Within r2SCAN+rVV10, the band of the Si-O stretch of OH bonded to Si (mixed with the motion of the slab's own bonds; 2 modes per cell) at the reacting site before the step O-HfCl3* + NH3 → O-HfCl2(NH2)* + HCl (earlier: HfCl4 binds at O-H and loses Cl as HCl) on α-cristobalite SiO2(101) with 4.9 single silanols per nm² (1.6 nm² cell) is found to have a bond length averaged over the stretching bonds of 1.615 angstrom, a Cartesian interatomic force constant along the bond of 28.7 eV/Å² and a relative weight of the specified vibration in the band of 70 %.